An O atom (in C4H11O3Si; bonded to H and Si; donating an H bond to O) of the adsorbed product of the step O-Si(OEt)3* + H2O → O-Si(OH)(OEt)2* + EtOH (earlier: Si(OEt)4 binds at O-H and loses OEt as EtOH) on amorphous SiO2 with 4.1 OH groups/nm² (coverage 0.69 per nm²) was studied in PBEsol ΔSCF on r²SCAN+rVV10 geometries (remark: its lab check passed, but had no case like this; one small patch, and a learned potential made the glass; the surface is metastable, as it has a lower form; the product may have lower forms), where its BE(O 1s) relative to E_vac of the surface prior to adsorption (single-line experimental calibration) equals 537.93 eV and its O 1s binding energy shift relative to the substrate peak equals -0.23 eV.